| Crystal | Space group | Case | Method | Remark | Result |
|---|---|---|---|---|---|
| CdSn2O2Br2 | C2/m | - | MS2 | doubtful: it includes the strain energy of another functional's geometry | formation enthalpy -1.2 eV atom⁻¹ |
| CaZn2S3 | C2/m | - | DFT (PBEsol) | - | bulk modulus K 79 GPa |
| hydrogen fluoride | No. 225 | under 1.5 GPa | DFT-LDA | - | strong-absorption onset (α = 10 μm⁻¹) 4.214 eV; optical reflectance for 589 nm light 13.99 %; n at 589 nm 2.195; extinction coefficient k at 589 nm 0.000; n at 193 nm 2.655; extinction coefficient k at 193 nm 0.990 |
| RhGe2 | No. 225 | - | PET-OMat-S (machine-learned potential) | without LO-TO splitting | maximum zone-center phonon frequency (no LO-TO splitting) 173 cm-1 |
| Au3Ca4Sb | No. 139 | - | PET-MAD-S 1.6 (machine-learned potential) | without LO-TO splitting | maximum zone-center phonon frequency (no LO-TO splitting) 218 cm-1 |
| Cu8Mo | No. 139 | - | SevenNet-0 (machine-learned potential) | - | atomic volume 12 Å³ per atom |
| manganese(II) hexafluorotitanate | No. 225 | ε_biax = -1.5% in the (111) plane | HSE06 hybrid DFT | - | maximum site-projected spin moment 4.226 μ_B |
| silver(I) dicyanamide | No. 62 | - | GAM | doubtful: it includes the strain energy of another functional's geometry | formation enthalpy 0.3 eV atom⁻¹ |